Calculations on NbCdO3F (space group No. 11) with r2SCAN shifted to the HSE06 gap yield a 589 nm index of refraction with vibration direction approximately normal to (100) of 1.92, a n (E ∥ b, λ = 589 nm) of 1.98 and a principal index of refraction at λ = 589 nm with vibration direction 9° from c of 2.07.
Calculations on ordered Rb0.25Na0.5Li0.25F (space group No. 63) with r2SCAN shifted to the HSE06 gap yield a n (E ∥ a, λ = 589 nm) of 1.39, a n (E ∥ b, λ = 589 nm) of 1.39 and a refractive index along the c axis at 589 nm of 1.38.
Calculations on LiUO2(PO4)·4H2O (space group No. 85) with r2SCAN+rVV10 shifted to the HSE06 gap yield a n⊥c (λ = 589 nm) of 1.59 and a refractive index along the c axis at 589 nm of 1.68.
With r2SCAN shifted to the HSE06 gap, we obtain for Ruddlesden-Popper distrontium stannate (space group No. 139) a n⊥c (λ = 589 nm) of 1.87 and a refractive index along the c axis at 589 nm of 1.90.
With r2SCAN+rVV10 shifted to the HSE06 gap, we obtain for BiInRbH (space group No. 160) a n⊥c (λ = 589 nm) of 3.42 and a refractive index along the c axis at 589 nm of 2.75.
With r2SCAN+rVV10 shifted to the HSE06 gap, we obtain for C7H8BNO2 (space group No. 19) a n (E ∥ a, λ = 589 nm) of 1.70, a n (E ∥ b, λ = 589 nm) of 1.79 and a refractive index along the c axis at 589 nm of 1.67.
Calculations on C13H9NO2 (space group No. 4) with r2SCAN+rVV10 shifted to the HSE06 gap yield a n (E ∥ b, λ = 589 nm) of 1.68, a n (λ = 589 nm, E at 13° to a) of 1.95 and a principal index of refraction at λ = 589 nm with vibration direction 12° from c of 2.42.
With r2SCAN shifted to the HSE06 gap, we obtain for AgInS2 (space group R-3m) a n⊥c (λ = 589 nm) of 2.59 and a refractive index along the c axis at 589 nm of 2.77. In the lab, AgInS2 (chalcopyrite, I-42d) shows a refractive index of 2.5.
With r2SCAN+U+rVV10 shifted to the HSE06 gap, we obtain for MnBr2 (manganous bromide) (space group No. 164) a n⊥c (λ = 589 nm) of 2.01 and a refractive index along the c axis at 589 nm of 1.97.
With r2SCAN shifted to the HSE06 gap, we obtain for K5O2Cl (space group No. 140) a n⊥c (λ = 589 nm) of 1.76 and a refractive index along the c axis at 589 nm of 1.84.
Calculations on PbNpO2(TeO3)2 (space group C2/m) with r2SCAN+rVV10 shifted to the HSE06 gap yield a n (λ = 589 nm, E at 49° to a) of 2.08, a n (E ∥ b, λ = 589 nm) of 2.15 and a principal index of refraction at λ = 589 nm with vibration direction 28° from c of 2.23.
With r2SCAN shifted to the HSE06 gap, we obtain for La2Te4SO14 (space group No. 2) an index of refraction at 16° to the b-axis for a wavelength of 589 nm of 1.93, a principal index of refraction at λ = 589 nm with vibration direction 36° from c of 1.99 and a n (λ = 589 nm, E at 14° to a) of 2.05.
With r2SCAN shifted to the HSE06 gap, we obtain for CaNaAsO4 (space group No. 62) a n (E ∥ a, λ = 589 nm) of 1.66, a n (E ∥ b, λ = 589 nm) of 1.64 and a refractive index along the c axis at 589 nm of 1.67.
With r2SCAN+rVV10 shifted to the HSE06 gap, we obtain for SnLi2Se3 (space group No. 9) a n (λ = 589 nm, E at 6° to a) of 2.52, a n (E ∥ b, λ = 589 nm) of 2.56 and a refractive index (589 nm, nearly ⊥ ab plane) of 2.59.
With r2SCAN+U shifted to the HSE06 gap, we obtain for YBiCr2O8 (space group F222) a n (E ∥ a, λ = 589 nm) of 2.34, a n (E ∥ b, λ = 589 nm) of 2.42 and a refractive index along the c axis at 589 nm of 2.45.
With r2SCAN shifted to the HSE06 gap, we obtain for CrAcLaN4 (space group No. 11) a n (E ∥ b, λ = 589 nm) of 2.76, a principal index of refraction at λ = 589 nm with vibration direction 46° from c of 2.79 and a n (λ = 589 nm, E at 26° to a) of 2.87.
Calculations on C10H9BrCuNS (space group No. 2) with r2SCAN+rVV10 shifted to the HSE06 gap yield a n (λ = 589 nm, E at 17° to a) of 1.69, a principal index of refraction at λ = 589 nm with vibration direction 41° from c of 1.97 and an index of refraction at 45° to the b-axis for a wavelength of 589 nm of 2.18.
Calculations on Pu3FeK2O12 (space group No. 12) with r2SCAN shifted to the HSE06 gap yield a n (λ = 589 nm, E at 8° to a) of 2.58, a refractive index (589 nm, nearly ⊥ ab plane) of 2.69 and a n (E ∥ b, λ = 589 nm) of 3.37.
Calculations on HgMn4Br8 (space group R-3m) with r2SCAN+U+rVV10 shifted to the HSE06 gap yield a n⊥c (λ = 589 nm) of 1.89 and a refractive index along the c axis at 589 nm of 1.87.
With r2SCAN+rVV10 shifted to the HSE06 gap, we obtain for U2PaRb3As6 (space group No. 12) a principal index of refraction at λ = 589 nm with vibration direction 29° from c of 2.96, a n (λ = 589 nm, E at 12° to a) of 3.76 and a n (E ∥ b, λ = 589 nm) of 3.80.
With r2SCAN shifted to the HSE06 gap, we obtain for CuDyS2 (space group No. 62) a n (E ∥ a, λ = 589 nm) of 2.68, a n (E ∥ b, λ = 589 nm) of 2.86 and a refractive index along the c axis at 589 nm of 2.87.
Calculations on MnAsO4 (manganese(III) arsenate) (space group No. 62) with r2SCAN+U shifted to the HSE06 gap yield a n (E ∥ a, λ = 589 nm) of 2.05, a n (E ∥ b, λ = 589 nm) of 2.05 and a refractive index along the c axis at 589 nm of 1.93.
With r2SCAN shifted to the HSE06 gap, we obtain for CdTa(BF4)F6 (space group P21/c) a n (λ = 589 nm, E at 12° to a) of 1.48, a principal index of refraction at λ = 589 nm with vibration direction 16° from c of 1.49 and a n (E ∥ b, λ = 589 nm) of 1.50.
Calculations on RuGaSr2O6 (space group No. 12) with r2SCAN shifted to the HSE06 gap yield a 589 nm index of refraction with vibration direction approximately normal to (100) of 2.52, a principal index of refraction at λ = 589 nm with vibration direction 41° from c of 2.53 and an index of refraction at 41° to the b-axis for a wavelength of 589 nm of 2.59.